Calculated properties

cubic Ra2NiRhO6 [Fm-3m, no. 225], double counting: following, kelvin: 600 | PBEsol+DMFT at 600 K, paramagnetic | calculated energy gap of the paramagnetic state from dynamical mean-field theory 0.7 eV | largest dynamically screened local magnetic moment along a single axis in the paramagnetic phase (DMFT) 2.0 Bohr magnetons | maximum root-mean-square z component of the instantaneous local moment in DMFT 2.42 Bohr magnetons
tetragonal VFe2 [I4/mmm, no. 139] | DFT-r2SCAN | magnetic moment 1.13 μ_B/atom